Computed values

With r2SCAN meta-GGA, we obtain for Cu$_{2}$Zr$_{3}$Hf [P4/mmm] an absolute value of eQV_zz/h at the copper nucleus of 6.32 MHz and a highest NQR transition frequency for Cu of 3.16 MHz.
With r2SCAN meta-GGA, we obtain for AuMnZr$_{2}$ [P4/mmm] an absolute value of eQV_zz/h at the manganese nucleus of 8.04 MHz and a highest NQR transition frequency for Mn of 2.41 MHz.
Calculations on Dy2Ge2In [P4/mbm] with r2SCAN meta-GGA yield an absolute value of eQV_zz/h at the germanium nucleus of 54.2 MHz and a highest NQR transition frequency for Ge of 9.01 MHz.
With r2SCAN meta-GGA, we obtain for scheelite-type MoSrO$_{4}$ [I4$_{1}$/a] an absolute value of eQV_zz/h at the molybdenum nucleus of 2.70 MHz, a highest NQR transition frequency for Mo of 0.811 MHz, a V$_{zz}$(O) of 2.48 ×10²¹ V/m², a η$_{Q}$(O) of 0.41, an absolute value of eQV_zz/h at the oxygen nucleus of 1.54 MHz and a highest NQR transition frequency for O of 0.447 MHz.
Calculations on Pd$_{6}$Sr$_{2}$Sb$_{3}$ [P$\bar{6}$2m] with r2SCAN meta-GGA yield an absolute value of eQV_zz/h at the antimony nucleus of 55.3 MHz and a highest NQR transition frequency for Sb of 16.3 MHz.
Calculations on ErVO4 [I41/a] with r2SCAN meta-GGA yield an absolute value of eQV_zz/h at the oxygen nucleus of 1.94 MHz and a highest NQR transition frequency for O of 0.553 MHz.
With r2SCAN meta-GGA, we obtain for Sc2Rh4Pd2B [I4/mmm] an absolute value of eQV_zz/h at the boron nucleus of 0.564 MHz and a highest NQR transition frequency for B of 0.282 MHz.
With r²SCAN+rVV10, we obtain for SrSbF [P21/m] an absolute value of eQV_zz/h at the antimony nucleus of 612 MHz, a highest NQR transition frequency for Sb of 183 MHz, a V$_{zz}$(F) of -0.97 ×10²¹ V/m² and a η$_{Q}$(F) of 0.09.
With r²SCAN+U+rVV10, we obtain for MnCaRb$_{2}$Br$_{6}$ [R$\bar{3}$] an absolute value of eQV_zz/h at the calcium nucleus of 0.421 MHz, a highest NQR transition frequency for Ca of 0.090 MHz, a V$_{zz}$(Mn) of 0.33 ×10²¹ V/m², a η$_{Q}$(Mn) of 0.00, an absolute value of eQV_zz/h at the manganese nucleus of 2.66 MHz and a highest NQR transition frequency for Mn of 0.798 MHz.
Calculations on GaPd$_{6}$Ta [P4/mmm] with r2SCAN meta-GGA yield an absolute value of eQV_zz/h at the gallium nucleus of 1.79 MHz and a highest NQR transition frequency for Ga of 0.896 MHz.
With r²SCAN+rVV10, we obtain for C$_{17}$H$_{18}$ClNO [P$\bar{1}$] an absolute value of eQV_zz/h at the nitrogen nucleus of 3.14 MHz, a highest NQR transition frequency for N of 2.46 MHz, a V$_{zz}$(Cl) of 35.2 ×10²¹ V/m², a η$_{Q}$(Cl) of 0.13, an absolute value of eQV_zz/h at the chlorine nucleus of 69.5 MHz and a highest NQR transition frequency for Cl of 34.9 MHz.
With r2SCAN meta-GGA, we obtain for Ba2In4Sn3Ge [P-4m2] an absolute value of eQV_zz/h at the germanium nucleus of 48.6 MHz and a highest NQR transition frequency for Ge of 8.11 MHz.